monoclinic V₂PAsS₆ [Cm], isolated sheet, 1 layer thick | DFT (LDA) | average DOS within approximately ±0.2 eV of the Fermi level: 0.547 states/eV per atom | degree of spin polarisation around EF: 99.56 % | largest local spin magnetic moment μ_spin: 2.106 μ_B
ε-Ag₃Sn(100) surface [Pmmn], 9.5 Å thick layer | DFT (LDA) | average DOS within approximately ±0.2 eV of the Fermi level: 0.269 states/eV per atom
Ni2GaBi [Pmn21] | DFT-PBE (remark: doubtful: the k-mesh, or the interpolation on it, may be too coarse) | average DOS within approximately ±0.2 eV of the Fermi level: 0.592 states/eV per atom
TiSi, (001) film, about 10 Å thick, with Al for the outermost Si | DFT-PBEsol | average DOS within approximately ±0.2 eV of the Fermi level: 0.784 states/eV per atom | degree of spin polarisation around EF: -8.06 % | largest local spin magnetic moment μ_spin: 0.454 μ_B
tetragonal MnFePtCo [P4mm] | optB86b-vdW | average DOS within approximately ±0.2 eV of the Fermi level: 0.840 states/eV per atom | degree of spin polarisation around EF: -38.77 % | largest local spin magnetic moment μ_spin: 3.355 μ_B
hcp Mg(0001) surface [P6₃/mmc], 10.3 Å thick layer | DFT-PBEsol (remark: doubtful: the k-mesh, or the interpolation on it, may be too coarse) | average DOS within approximately ±0.2 eV of the Fermi level: 0.446 states/eV per atom
dhcp Ag(0001) surface, 11.8 Å thick layer | DFT-r2SCAN | average DOS within approximately ±0.2 eV of the Fermi level: 0.269 states/eV per atom
rock-salt ScS [Fm-3m], (001) surface, 7.7 Å film | DFT-PBE | average DOS within approximately ±0.2 eV of the Fermi level: 0.465 states/eV per atom
tetragonal ZrFePdSi₂(100) surface [I-4m2], 3.9 Å thick layer | DFT-PBEsol (remark: doubtful) | average DOS within approximately ±0.2 eV of the Fermi level: 0.791 states/eV per atom
C54 TiGe₂ | vdW-DF2 | average DOS within approximately ±0.2 eV of the Fermi level: 0.360 states/eV per atom
PtAl, slab cut parallel to the (001) plane, roughly 7 Å in thickness, outermost Al sites occupied by Ge | DFT-PBEsol | average DOS within approximately ±0.2 eV of the Fermi level: 0.380 states/eV per atom
W3Mo2 [C2/m], (001) surface, 5.0 Å film | DFT-r2SCAN | average DOS within approximately ±0.2 eV of the Fermi level: 0.844 states/eV per atom
rhombohedral CdPb(11-20) surface [R-3m], 8.5 Å thick layer | DFT (LDA) | average DOS within approximately ±0.2 eV of the Fermi level: 0.545 states/eV per atom
CoAgAs2 [P-3m1] | DFT-PBE | average DOS within approximately ±0.2 eV of the Fermi level: 0.683 states/eV per atom | average band velocity magnitude at EF: 3.942 10⁵ m/s
monoclinic TiSnSSe₃ [Pm], isolated sheet, layer count 3 | DFT-PBE | average DOS within approximately ±0.2 eV of the Fermi level: 0.224 states/eV per atom
rhombohedral SnGe [R-3m] | DFT-r2SCAN | average DOS within approximately ±0.2 eV of the Fermi level: 0.150 states/eV per atom
orthorhombic Fe₂CoCu(110) surface [Pmmm], 8.0 Å thick layer | DFT (LDA) (remark: doubtful) | average DOS within approximately ±0.2 eV of the Fermi level: 1.084 states/eV per atom | degree of spin polarisation around EF: -41.95 %
MoAs2 [C2/m], (100) surface, 15.8 Å film | DFT-PBEsol | average DOS within approximately ±0.2 eV of the Fermi level: 0.524 states/eV per atom
B11 ZrAg(001) surface, 13.1 Å thick layer | DFT-PBEsol | average DOS within approximately ±0.2 eV of the Fermi level: 1.026 states/eV per atom
trigonal PtCdAl₂(10-10) surface [P-3m1], 3.6 Å thick layer | DFT-PBEsol | average DOS within approximately ±0.2 eV of the Fermi level: 0.587 states/eV per atom
ThSb, (001) film, about 13 Å thick, with As for the outermost Sb | r2SCAN+rVV10 | average DOS within approximately ±0.2 eV of the Fermi level: 0.744 states/eV per atom
trigonal Ti₂NbCN₂ [P-3m1] | DFT-PBEsol | average DOS within approximately ±0.2 eV of the Fermi level: 0.373 states/eV per atom
Ti4CrFe2Ni [R3m] | DFT-PBE | average DOS within approximately ±0.2 eV of the Fermi level: 0.723 states/eV per atom | Voigt–Reuss–Hill shear modulus: 72.37 GPa | aggregate Young's modulus Y (VRH): 191.0 GPa | C11: 266.4 GPa | C12: 126.5 GPa | C13: 135.7 GPa
pyrite-type NiS₂(110) surface [Pa-3], 5.9 Å thick layer | revPBE | average DOS within approximately ±0.2 eV of the Fermi level: 0.673 states/eV per atom
rhombohedral PbSnSe₂Te [R3m] | DFT (LDA) | average DOS within approximately ±0.2 eV of the Fermi level: 0.352 states/eV per atom
In, (100) film, about 8 Å thick, with Al for the outermost In | DFT-PBEsol (remark: doubtful) | average DOS within approximately ±0.2 eV of the Fermi level: 0.470 states/eV per atom
FeB-type MnB(001) surface [Pnma], 8.1 Å thick layer | DFT-r2SCAN | average DOS within approximately ±0.2 eV of the Fermi level: 0.503 states/eV per atom | degree of spin polarisation around EF: -3.58 % | largest local spin magnetic moment μ_spin: 3.157 μ_B
tetragonal TiRuO₄(100) surface [P-42₁m], 7.0 Å thick layer | r2SCAN+SOC | average DOS within approximately ±0.2 eV of the Fermi level: 0.700 states/eV per atom
hexagonal NbS₂ [P6₃mc], isolated sheet, layer count 2 | LDA (VWN) | average DOS within approximately ±0.2 eV of the Fermi level: 0.587 states/eV per atom
Ni2PAs [P-6m2], (11-20) surface, 7.0 Å film | MS2 | average DOS within approximately ±0.2 eV of the Fermi level: 0.396 states/eV per atom
tetragonal LaIrSi₃(100) surface [I4mm], 4.3 Å thick layer | DFT-r2SCAN | average DOS within approximately ±0.2 eV of the Fermi level: 0.588 states/eV per atom
triclinic Na₂LiNi₃O₆(001) surface [P-1], 18.6 Å thick layer | DFT-r2SCAN (remark: doubtful) | average DOS within approximately ±0.2 eV of the Fermi level: 0.109 states/eV per atom | degree of spin polarisation around EF: 100 %